When randomly distributed substitutional Al on Ca sites in CaAl4 (I4/mmm, tetragonal) (30% of Ca sites, equivalent to 6.0 per 100 total lattice sites) is calculated with GGA-PBEsol (remark: the lattice partly rebuilt itself on relaxing; a cell changed shape, which a film might not allow), the typical Ca–Ca NN distance is 4.04 Å, the typical dNN(Ca→Al) is 3.16 Å and the typical Al–Al NN distance is 2.61 Å.